Calculated properties

crystal, case, functional, mean bond length from Ga to the ligand's carboxyl O [Å], mean bond length from Ga to the ligand's amine N [Å], mean bond length from Ga to water [Å], number of hydrogen bonds donated to the outer waters, number of hydrogen bonds accepted from the outer waters
[Ga(C6H6NO6)(H2O)2](aq), "octahedral, singlet, ligand bound by 1 amine N and 3 carboxyl O; ligand, in any protonation state: nitrilotriacetate", B3LYP-D4/C-PCM with 12 explicit outer waters, 1.977, 2.142, 1.976, 4, 7